compound, case, method, remark, result
"slab model of the orthorhombic Pca21 HfO₂ (100) surface (free-standing, 6 cation layers)", "c-axis polarization, 2 HCl added to each side of the slab, in-plane cell area 25 Å²", r2SCAN+rVV10, not checked against measurements; sensitive to the arrangement of H; the k-mesh can miss a band edge, "electron affinity from the bulk CBM, averaged over both surfaces 3.82 eV"
unsupported 8-cation-layer ZrO₂ (112) slab cleaved from the tetragonal P42/nmc phase, "1 O removed from each face of the 37 Å² slab cell with 2 F added for each one, indexed using cell edges of 3.6, 3.6 and 5.2 Å", r2SCAN+rVV10, not checked against measurements; it may have no barrier to the lower form; only metastable; the k-mesh can miss a band edge, "electron affinity from the bulk CBM, averaged over both surfaces 4.21 eV"
isolated slab with 8 metal-atom layers built from bulk P21/c Hf₀.₅Zr₀.₅O₂ in the (110) orientation, "strained +1.5% along both in-plane axes, Hf and Zr on alternating atomic planes, nothing adsorbed", one-shot HSE06 on r2SCAN+rVV10 orbitals and geometries, not checked against measurements; the k-mesh can miss a band edge, "depth of the bulk conduction band minimum below the higher of the two surface vacuum levels 1.37 eV; χ (bulk CBM, lower-E_vac side) 1.34 eV"
"freestanding (11-20)-oriented film of wurtzite AlN (P63mc, 10 cation layers thick)", after adsorption of 4 H₂O per 27 Å² on each of the two surfaces, one-shot HSE06 on r2SCAN+rVV10 orbitals and geometries, not checked against measurements; some molecules are loosely bound and turn easily; sensitive to the arrangement of H; the k-mesh can miss a band edge, "electron affinity from the bulk CBM, averaged over both surfaces 2.10 eV"
isolated slab of 3 cation layers cleaved from bulk rutile TiO₂ (P42/mnm) along the (110) plane, clean slab, HSE06 on r2SCAN+rVV10 geometries, not checked against measurements; the k-mesh can miss a band edge, "electron affinity from the bulk CBM, averaged over both surfaces 5.04 eV"
isolated slab of 6 cation layers cleaved from bulk rutile SnO₂ (P42/mnm) along the (100) plane, "2×1 cell, with 1 × (O replaced by 2 F) on each face per 30 Å² cell", r2SCAN+rVV10, not checked against measurements; the k-mesh can miss a band edge, "electron affinity from the bulk CBM, averaged over both surfaces 7.32 eV"
a free-standing (100) film of 3 cation layers cut from body-centred tetragonal (P42/mnm) GaN, "indexed on a 5.5 × 5.5 × 3.2 Å cell, bare", r2SCAN+rVV10, not checked against measurements; the k-mesh can miss a band edge, "electron affinity from the bulk CBM, averaged over both surfaces 3.62 eV"
free-standing (100) nanosheet of β-Ga₂O₃ (C2/m) containing 8 layers of cations, "clean slab, indexed to a 12.2 × 3.0 × 5.8 Å bulk cell", one-shot HSE06 on r2SCAN+rVV10 orbitals and geometries, not checked against measurements; the k-mesh can miss a band edge, "electron affinity from the bulk CBM, averaged over both surfaces 4.06 eV"